{"compound": "clean W(110) surface", "system": "reaction HfI4 → HfI3* + I* at a full inhibitor layer of acetic acid (bound by AcOH → C2H3O2* + ½ H2; 7.4 per nm²), 1.48 nm² supercell, gas pressure 10 Pa", "method": "transition-state theory on r2SCAN+rVV10", "remark": "not checked against measurements; from a constrained structure, not a true saddle; with estimated vibrations", "activation energy for reaction out of the adsorbed state from the Arrhenius equation at 250 °C [eV]": 4.06, "log10 of the forward prefactor in s⁻¹ at 250 °C, with the adsorbed state as the initial state": 12.1, "lg(k/s⁻¹) for the reaction starting from the adsorbed state, 250 °C": -27.0, "log10 of the reaction probability per surface collision at 250 °C": -41.0}
{"compound": "MoBr₂(ads) → MoBr(ads) + Br(ads) on MoSi₂(112) (tetragonal, Si termination, O precoverage 12.1 nm⁻²)", "system": "simulation cell of 1.24 nm² in the surface plane", "method": "rev-vdW-DF2", "remark": "this method missed its lab check on clean surfaces' barriers; the surface itself rearranges; the layer rearranges into a higher form than its reference, and a lower one may exist; the layer has a lower arrangement that the search missed; the saddle has no imaginary mode on a rigid slab; may include a further rebuilding of the surface; the products may have a lower form, or attract", "reverse activation barrier from the separately adsorbed products [eV]": 0.64}
{"compound": "gas-phase reaction B(OiPr)3 + H2O → B(OH)(OiPr)2 + iPrOH", "method": "ωB97M(2)//PBE0-D3(BJ)", "remark": "not checked against measurements; the barrier from the reactants' complex may be much higher", "one-step barrier height in enthalpy at 298 K with respect to the free reactants [kJ/mol]": 94.0}
{"compound": "SiH₂F₂* on the Ni-terminated δ-Ni₂Si(100) surface (axes b < a < c)", "method": "optB88-vdW//rev-vdW-DF2", "remark": "the same calculation in rev-vdW-DF2 missed its lab check on binding energies", "harmonic Gibbs free energy of adsorption at 10 Pa and 200 °C [eV]": -0.41, "harmonic Gibbs free energy of adsorption at 10 Pa and 300 °C [eV]": -0.16, "harmonic Gibbs free energy of adsorption at 10 Pa and 400 °C [eV]": 0.09}